DFT results

r2SCAN+rVV10 run on bare monoclinic ZrO2(-111), surface O atom (bonded to 2 Zr, and to Hf of the adsorbate; 0.1 Å above the adsorbate-free surface's top heavy atom) beside the adsorbed product of the step Hf(NMe2)3* → Hf(NMe2)2* + NMe2* (earlier: Hf(NMe2)4 dissociates at its bond to NMe2), coverage 0.75 per nm² (remark: the product may have lower forms) finished: smallest bonded O–Zr distance = 2.10 Å, d_max(O–Zr) = 2.26 Å, O–Hf bond length to the adsorbate = 2.00 Å